First-principles data

Task: estimate the HSE06 on r2SCAN geometries result for an O atom (neighbours Ga at 1.89 Å (which has 4 O), Zn at 2.06 Å (4 O), Zn at 2.08 Å (3 O), In at 2.17 Å (5 O); 2.83 Å from the defect) at interstitial H (charge -1; as H on metal; nearest metals Zn at 1.6 Å, Zn at 1.7 Å, Zn at 3.0 Å, Ga at 3.1 Å and Zn at 3.2 Å) in glassy InGaZnO4 (remark: such values missed their lab check; a learned potential made the glass; usually not the lowest form at this charge).
Answer: ¹⁷O QCC (C_Q) 2.62 MHz and η (EFG) 0.46